Task: estimate the r2SCAN meta-GGA result for Mn2FeGe in P4/mmm, no. 123.
Answer: noncollinear stabilization energy relative to the most stable collinear configuration 36.7 meV per magnetic atom, energy gain of noncollinear order at fixed geometry 46.0 meV per magnetic atom, E(lowest coplanar or collinear) − E(noncoplanar) 0.0 meV per magnetic atom, energy gain of the lowest magnetic state found (collinear or noncollinear) over the trial's own order 36.7 meV per magnetic atom, angle between the closest noncollinear magnetic moments 69 degrees and net magnetisation per magnetic atom with non-collinear spins allowed 1.59 μB

Q: What does r2SCAN meta-GGA give for Mn3MoN4 in P-43m, no. 215?
A: The noncollinear stabilization energy relative to the most stable collinear configuration is 24.7 meV per magnetic atom, the energy gain of noncollinear order at fixed geometry is 24.5 meV per magnetic atom, the E(lowest coplanar or collinear) − E(noncoplanar) is 0.0 meV per magnetic atom, the energy gain of the lowest magnetic state found (collinear or noncollinear) over the trial's own order is 37.1 meV per magnetic atom, the angle between the closest noncollinear magnetic moments is 135 degrees and the net magnetisation per magnetic atom with non-collinear spins allowed is 0.00 μB.

Q: What does DFT-LDA give for L12-ordered Mn3Ir?
A: The noncollinear stabilization energy relative to the most stable collinear configuration is 76.3 meV per magnetic atom, the energy gain of noncollinear order at fixed geometry is 76.3 meV per magnetic atom, the E(lowest coplanar or collinear) − E(noncoplanar) is 0.0 meV per magnetic atom, the energy gain of the lowest magnetic state found (collinear or noncollinear) over the trial's own order is 76.3 meV per magnetic atom, the angle between the closest noncollinear magnetic moments is 120 degrees and the net magnetisation per magnetic atom with non-collinear spins allowed is 0.00 μB.

Task: estimate the r2SCAN+U result for Fe3RhO6 in Ia-3, no. 206.
Answer: noncollinear stabilization energy relative to the most stable collinear configuration 10.0 meV per magnetic atom, energy gain of noncollinear order at fixed geometry 12.2 meV per magnetic atom, E(lowest coplanar or collinear) − E(noncoplanar) 3.1 meV per magnetic atom, energy gain of the lowest magnetic state found (collinear or noncollinear) over the trial's own order 10.7 meV per magnetic atom, angle between the closest noncollinear magnetic moments 120 degrees and net magnetisation per magnetic atom with non-collinear spins allowed 0.00 μB

Q: What does r2SCAN meta-GGA give for Na9Li4Fe3Zr3Ti5O27 in P3, no. 143?
A: The noncollinear stabilization energy relative to the most stable collinear configuration is 20.4 meV per magnetic atom, the energy gain of noncollinear order at fixed geometry is 30.9 meV per magnetic atom, the E(lowest coplanar or collinear) − E(noncoplanar) is 0.0 meV per magnetic atom, the energy gain of the lowest magnetic state found (collinear or noncollinear) over the trial's own order is 20.4 meV per magnetic atom, the angle between the closest noncollinear magnetic moments is 120 degrees and the net magnetisation per magnetic atom with non-collinear spins allowed is 0.00 μB.

Q: What does r2SCAN meta-GGA give for BaMn3S4 in P3121?
A: The noncollinear stabilization energy relative to the most stable collinear configuration is 11.5 meV per magnetic atom, the energy gain of noncollinear order at fixed geometry is 12.5 meV per magnetic atom, the E(lowest coplanar or collinear) − E(noncoplanar) is 0.0 meV per magnetic atom, the energy gain of the lowest magnetic state found (collinear or noncollinear) over the trial's own order is 12.4 meV per magnetic atom, the angle between the closest noncollinear magnetic moments is 115 degrees and the net magnetisation per magnetic atom with non-collinear spins allowed is 0.28 μB.

Task: estimate the r2SCAN meta-GGA result for Mn2NiGe in I-4m2, no. 119.
Answer: noncollinear stabilization energy relative to the most stable collinear configuration 38.9 meV per magnetic atom, energy gain of noncollinear order at fixed geometry 36.4 meV per magnetic atom, E(lowest coplanar or collinear) − E(noncoplanar) 0.0 meV per magnetic atom, energy gain of the lowest magnetic state found (collinear or noncollinear) over the trial's own order 38.9 meV per magnetic atom, angle between the closest noncollinear magnetic moments 135 degrees and net magnetisation per magnetic atom with non-collinear spins allowed 0.00 μB

Q: What does r2SCAN meta-GGA give for CsFeO2 in P21?
A: The noncollinear stabilization energy relative to the most stable collinear configuration is 24.9 meV per magnetic atom, the energy gain of noncollinear order at fixed geometry is 20.1 meV per magnetic atom, the E(lowest coplanar or collinear) − E(noncoplanar) is 0.0 meV per magnetic atom, the energy gain of the lowest magnetic state found (collinear or noncollinear) over the trial's own order is 24.9 meV per magnetic atom, the angle between the closest noncollinear magnetic moments is 135 degrees and the net magnetisation per magnetic atom with non-collinear spins allowed is 0.00 μB.

Task: estimate the r2SCAN+U result for MnFe6In4TiO18 in P21212.
Answer: noncollinear stabilization energy relative to the most stable collinear configuration 9.0 meV per magnetic atom, energy gain of noncollinear order at fixed geometry 7.0 meV per magnetic atom, E(lowest coplanar or collinear) − E(noncoplanar) 0.0 meV per magnetic atom, energy gain of the lowest magnetic state found (collinear or noncollinear) over the trial's own order 9.0 meV per magnetic atom, angle between the closest noncollinear magnetic moments 102 degrees and net magnetisation per magnetic atom with non-collinear spins allowed 0.39 μB

Q: What does r2SCAN+rVV10 give for Zn10Fe3P11S36 in P1?
A: The noncollinear stabilization energy relative to the most stable collinear configuration is 1.2 meV per magnetic atom, the energy gain of noncollinear order at fixed geometry is 0.6 meV per magnetic atom, the E(lowest coplanar or collinear) − E(noncoplanar) is 0.0 meV per magnetic atom, the energy gain of the lowest magnetic state found (collinear or noncollinear) over the trial's own order is 1.2 meV per magnetic atom, the angle between the closest noncollinear magnetic moments is 5 degrees and the net magnetisation per magnetic atom with non-collinear spins allowed is 0.69 μB.

Q: What does r2SCAN meta-GGA give for Fe2GeO5 in Pnnm, no. 58?
A: The noncollinear stabilization energy relative to the most stable collinear configuration is 2.5 meV per magnetic atom, the energy gain of noncollinear order at fixed geometry is 3.5 meV per magnetic atom, the E(lowest coplanar or collinear) − E(noncoplanar) is 0.0 meV per magnetic atom, the energy gain of the lowest magnetic state found (collinear or noncollinear) over the trial's own order is 2.5 meV per magnetic atom, the angle between the closest noncollinear magnetic moments is 34 degrees and the net magnetisation per magnetic atom with non-collinear spins allowed is 0.00 μB.

Q: What does r2SCAN+rVV10 give for Bi14Fe12O39 in C2?
A: The noncollinear stabilization energy relative to the most stable collinear configuration is 0.0 meV per magnetic atom, the energy gain of noncollinear order at fixed geometry is 0.0 meV per magnetic atom, the E(lowest coplanar or collinear) − E(noncoplanar) is 0.0 meV per magnetic atom, the energy gain of the lowest magnetic state found (collinear or noncollinear) over the trial's own order is 0.0 meV per magnetic atom, the net magnetisation per magnetic atom with non-collinear spins allowed is 0.00 μB and the net magnetization μ₀M with unconstrained spin directions is 0.00 T.